First-principles data

Q: What does MACE-MPA-0 (machine-learned potential) give for KNaSe [P4/nmm, tetragonal]?
A: The shear modulus (Hill average) is 11.08 GPa, the Young's modulus (Hill average) is 28.14 GPa, the elastic constant C11 is 39.57 GPa, the elastic constant C12 is 4.73 GPa, the elastic constant C13 is 15.01 GPa and the elastic constant C33 is 34.93 GPa.

Q: What does GFN1-xTB (tight binding) give for GeC [P-6m2, hexagonal] (-3% biaxial strain in the (0001) plane, other dimensions held)?
A: The energy relative to the unstrained cell is 30.26 meV/atom and the mean in-plane stress, positive in tension is -13.71 GPa.

Q: What does PET-MAD-S 1.6 (machine-learned potential) give for SrCa3Ag6Al2 [R3m]?
A: The lowest optical phonon at the zone centre (negative if imaginary) is 55.18 cm⁻¹.

Q: What does r²SCAN+rVV10 give for Ba2MgCdAu4Zn4 [C2/m, monoclinic]?
A: The formation energy is -0.48 eV/atom.

Task: estimate the PBEsol on HSE06 bands + spin-orbit coupling result for MgGeN2 [R3m, rhombohedral] (+1% biaxial strain in the (10-10) plane).
Answer: electron mobility at 300 K (mean over directions) 857.1 cm²/(V s), electron mobility at 300 K (in the strained plane, on average) 811.5 cm²/(V s), electron mobility at 300 K (normal to the strained plane) 948.4 cm²/(V s), hole mobility at 300 K (mean over directions) 13.63 cm²/(V s), hole mobility at 300 K (in the strained plane, on average) 4.818 cm²/(V s) and hole mobility at 300 K (normal to the strained plane) 31.26 cm²/(V s)

Q: What does r²SCAN+D3(BJ)-ATM give for SnNb2O6 [C2/c, monoclinic] (-4.5% biaxial strain in the (001) plane, other dimensions held)?
A: The mean electronic relative permittivity is 6.729 and the long-wavelength refractive index (mean over directions) is 2.594.

Task: estimate the DFT-LDA result for Ga2Al4N3As3 [Pmm2, orthorhombic].
Answer: volume 15.3 Å³/atom

Task: estimate the HSE06 hybrid DFT result for LiYS2 [P-3m1, trigonal].
Answer: volume 20.6 Å³/atom

Q: What does revTPSS give for SrAgZnGa [R3m] (remark: doubtful: it includes the strain energy of another functional's geometry)?
A: The formation energy is -0.23 eV/atom.

Task: estimate the DFT (PBEsol) result for HfScAu8Zn2 [P-1] (at 3 GPa).
Answer: lowest optical phonon at the zone centre (negative if imaginary) 43.52 cm⁻¹

Q: What does HSE06 hybrid DFT give for B3Sb2P [Cmc2_1, orthorhombic] (remark: doubtful: it includes the strain energy of another functional's geometry)?
A: The formation energy is 0.09 eV/atom.

Q: What does rMGGAC give for BaCdO2 [R-3m, rhombohedral]?
A: The hole mass (harmonic mean over directions) is 0.961 m_e.

Q: What does PET-MAD-S 1.6 (machine-learned potential) give for TaNb3As2P2 [Cm, monoclinic]?
A: The formation energy is -0.92 eV/atom.

Q: What does DFT (PBEsol) give for CaAlNbIr2 [I-4m2]?
A: The density of states within about 0.2 eV of the Fermi level is 0.799 states/eV per atom, the shear modulus (Hill average) is 35.91 GPa, the Young's modulus (Hill average) is 99.58 GPa, the elastic constant C11 is 166.5 GPa, the elastic constant C12 is 128.1 GPa and the elastic constant C13 is 126.2 GPa.

Q: What does DFT (PBEsol) give for CrTiWN3 [P3m1, trigonal]?
A: The volume is 9.2 Å³/atom.

Q: What does r2SCAN meta-GGA give for BaPtGa3 [I4mm]?
A: The volume is 21.8 Å³/atom.

Q: What does DFT (PBEsol) give for Ir2Ni [P-3m1, trigonal]?
A: The density of states within about 0.4 eV of the Fermi level is 1.309 states/eV per atom, the spin polarisation near the Fermi level is -2.23 % and the largest spin moment on one atom is 0.069 μB.

Task: estimate the DFT (PBEsol) result for TiCu2Al [P63/mmc].
Answer: bulk modulus 144 GPa

Task: estimate the MACE-MPA-0 (machine-learned potential) result for ordered Ge0.25Sn0.625Si0.125 [Cmm2, orthorhombic].
Answer: volume 32.1 Å³/atom

Q: What does r2SCAN meta-GGA give for ScRu2GeP [I4mm, tetragonal]?
A: The lowest optical phonon at the zone centre (negative if imaginary) is 131.9 cm⁻¹.

Q: What does N12 give for HfVTi2N4 [I4/mmm, tetragonal] (remark: not the ground state; doubtful)?
A: The formation energy is -1.45 eV/atom.

Q: What does HSE06 hybrid DFT give for CaAlSnGe2 [Cm]?
A: The theoretical band gap is 0.00 eV.

Q: What does r2SCAN meta-GGA give for GdYIr3Ga [R3m, rhombohedral] (at 4 GPa)?
A: The theoretical band gap is 0.00 eV.

Task: estimate the HSE06 hybrid DFT result for CsCdYF6 [P312, trigonal].
Answer: theoretical smallest direct gap 7.211 eV, shear modulus (Hill average) 9.00 GPa, Young's modulus (Hill average) 23.91 GPa, elastic constant C11 52.00 GPa, elastic constant C12 31.89 GPa and elastic constant C13 13.63 GPa